DFT results

wurtzite GaN in P63mc, Fe on Ga's site next to Sn on Ga's site, charge 0, spin 2, about Cs symmetry, nucleus: Ga with 4 N at 1.91 to 1.98 Å, 3.27 Å from the atom with the most spin, mean of 2 alike; DD-PBE0 on HSE06 geometries; ⁶⁹Ga nuclear quadrupole coupling eQV_zz/h: 18.0 MHz; N↑ − N↓ in the atom's Voronoi cell: 0.006 electrons